Calculated properties

Compound, Symmetry, Functional, Result
Li2CeO3, Cmmm, r2SCAN shifted to the HSE06 gap, refractive index at long wavelengths 1.93; electronic permittivity 3.73; refractive index at 589 nm 1.98; birefringence at long wavelengths 0.204; birefringence at 589 nm 0.225; Abbe number 26
Sc5Co2Ga, "I4/mcm, tetragonal", DFT (r2SCAN), energy of formation -0.3 eV per atom
V2NiPt6, "Fmmm, orthorhombic", r2SCAN with spin–orbit coupling, magnetic anisotropy constant 3.03 MJ/m³; magnetic anisotropy energy 1.2 meV per magnetic atom; magnetic anisotropy field 28 T; magnetic hardness parameter 7.22; bound on the energy product 15 kJ/m³; spin magnetisation 0.27 T
CaPtSn2, "Cmcm, orthorhombic", DFT (r2SCAN), energy of formation -0.8 eV per atom